Calculated properties

- amorphous indium gallium zinc oxide with an atomic ratio of In:Ga:Zn = 5:1:3, 13 O atoms (those within 4 Å of the defect) at an O vacancy (charge 0; the missing O was bonded to 3 In and 1 Zn; nearest metals In at 1.7 Å, In at 1.8 Å, In at 2.7 Å, Zn at 2.7 Å and In at 3.6 Å): r2SCAN meta-GGA (remark: not checked against measurements; a learned potential made the glass) mean initial-state O 1s binding-energy shift (relative to the same atoms without the defect) -0.04 eV
- amorphous In-Ga-Zn oxide (In:Ga:Zn = 2:2:1), 98 O atoms, defect-free, quenched sample 4: r2SCAN meta-GGA (remark: not checked against measurements; a learned potential made the glass) mean initial-state O 1s binding-energy shift (of the 9 bonded to 1 In, 1 Ga and 2 Zn, relative to the mean of all) 0.12 eV